Calculated properties

## V3PtN in Pm-3m
GAM results
lowest optical phonon at the zone centre (negative if imaginary): 142.3 cm⁻¹

## Zr3CoNi2Ga3 in P-62m
HSE06 results
volume: 15 Å³ per atom

## antiperovskite Ti3AlN
PBEsol+DMFT results
theoretical band gap: 0.0 eV

## KScCdF6 in P312
LDA results
volume: 16 Å³ per atom

## CuC2NH2Br in P-1, -1.2% biaxial strain in the (010) plane
r2SCAN+D3(BJ) results
longest distance from H to its first shell of neighbours: 1.083 Å

## Mg3ZnSi2O8 in R-3m
HSE06 results
theoretical band gap: 5.7 eV

## CoNiAl4 in P4/mmm
LDA results
volume: 14 Å³ per atom

## ordered Mg0.5Zn0.5Te in P-4m2
HSE06 results
theoretical smallest direct gap: 2.560 eV

## C2BiO3 in C2/m, (100) plane strained biaxially by -2.4%, remaining dimensions unchanged
LDA results
theoretical smallest direct gap: 2.232 eV

## WNi3Zn2 in P4/mmm
TPSS results
remark: doubtful: it includes the strain energy of another functional's geometry
formation energy: -0.2 eV per atom

## Hf3TeSe in Cmcm
HSE06+D3(BJ) results
formation energy: -0.9 eV per atom

## HfNb3N4 in Pmm2
rSCAN results
density of states within about 0.2 eV of the Fermi level: 0.375 states/eV per atom